First-principles data

HSE03 predicts that a substitutional Bi impurity at the Cu site in chalcopyrite copper aluminum sulfide (1-in-8 replacement) has a calculated largest energy gap near the Fermi level of 1.183 eV and a calculated HOMO-LUMO gap of 1.183 eV. Measurements on undoped CuAlS2 (chalcopyrite, I-42d) find a band gap of 3.5 eV.